r2SCAN predicts that Fe3PtPd2Ni2 (#38) has a density of states within about 0.2 eV of the Fermi energy of 0.597 states/eV per atom, a spin polarization near E_F of -55.99 % and a maximum spin magnetic moment on a single atom of 3.250 μB.

r2SCAN predicts that CaRu2BSi2 (#123) has a density of states within about 0.2 eV of the Fermi energy of 0.302 states/eV per atom.